Calculations on In₃Ti₃Sc [P6₃/m, hexagonal] with PBEsol yield a density of states within about 0.4 eV of the Fermi energy of 1.023 states/eV per atom.